r2SCAN gives Mo1 Re1 S2 Te2 (Imm2) a cell volume per atom of 22.2 A^3/atom.

PBEsol predicts that Sc2Mn2Ga2C (C2/m) (at 10 GPa) has a cell volume per atom of 13.3 A^3/atom.